Simulation summary

Within DFT-r2SCAN, an extra Mn atom in porous organosilicate dielectric (SiCOH) with 2 CH3 : 3 Si (charge state 0, averaged over the lowest-energy site in each cell) (remark: this method missed its lab check; the glass is a bond-switching model) is found to have a shortest interatomic distance from Mn of 1.68 Å.